Compound; Case; Functional; Remark; Result
boron–platinum neutral-atom pair in isolation; lowest state found, E(AB) − E(A) − E(B); scalar-relativistic Hartree-Fock; not checked against measurements; "interaction energy (0.5 Å apart) 614.8 eV; interaction energy (0.6 Å apart) 347.3 eV; interaction energy (0.7 Å apart) 203.5 eV"
nickel–gold neutral-atom pair in isolation; lowest state found, E(AB) − E(A) − E(B); scalar-relativistic Hartree-Fock; not checked against measurements; "interaction energy (0.35 Å apart) 7801.8 eV; interaction energy (0.4 Å apart) 5297.5 eV; interaction energy (0.45 Å apart) 3727.4 eV; interaction energy (0.5 Å apart) 2687.0 eV; interaction energy (0.6 Å apart) 1424.6 eV; interaction energy (0.7 Å apart) 778.1 eV"
an isolated pair of neutral Pd atoms; lowest electronic state found, relative to the separate atoms; scalar-relativistic Hartree-Fock; not checked against measurements; interaction energy (2.4 Å apart) -0.031 eV
strontium–cadmium neutral-atom pair in isolation; lowest state found, E(AB) − E(A) − E(B); scalar-relativistic PBE0; not checked against measurements; "interaction energy (1.3 Å apart) 62.98 eV; interaction energy (1.4 Å apart) 43.64 eV; interaction energy (1.5 Å apart) 30.72 eV; interaction energy (1.6 Å apart) 21.99 eV; interaction energy (1.8 Å apart) 11.91 eV; interaction energy (2 Å apart) 6.792 eV"
argon–platinum neutral-atom pair in isolation; lowest state found, E(AB) − E(A) − E(B); scalar-relativistic LDA; "not checked against measurements; lacks spin-orbit coupling, which matters here"; interaction energy (2.8 Å apart) -0.230 eV
an isolated pair of neutral Mg and Ir atoms; lowest electronic state found, relative to the separate atoms; scalar-relativistic r2SCAN; not checked against measurements; "interaction energy (0.6 Å apart) 743.4 eV; interaction energy (0.7 Å apart) 437.6 eV; interaction energy (0.8 Å apart) 269.8 eV"
sodium–argon neutral-atom pair in isolation; lowest state found, E(AB) − E(A) − E(B); scalar-relativistic LDA; not checked against measurements; "interaction energy (0.4 Å apart) 955.8 eV; interaction energy (0.45 Å apart) 725.4 eV; interaction energy (0.5 Å apart) 539.7 eV; interaction energy (0.6 Å apart) 303.5 eV; interaction energy (0.7 Å apart) 181.3 eV; interaction energy (0.8 Å apart) 115.5 eV"
cadmium–antimony neutral-atom pair in isolation; lowest state found, E(AB) − E(A) − E(B); scalar-relativistic PBE0; not checked against measurements; "interaction energy (0.8 Å apart) 688.9 eV; interaction energy (0.9 Å apart) 438.8 eV; interaction energy (1 Å apart) 283.1 eV; interaction energy (1.1 Å apart) 182.1 eV; interaction energy (1.2 Å apart) 117.2 eV; interaction energy (1.3 Å apart) 75.86 eV"